## HfZrSn2S8 (hafnium zirconium tin sulfide) (C2/m), neutral Zr_Sn, 24-atom cell, from the pure elements
DFT-PBEsol results
formation energy: -3.61 eV

## Sc-Pd-Sn-Pb compound Sc4Pd4SnPb (P4/m)
DFT-HSE06 results
theoretical E_gap: 0.00 eV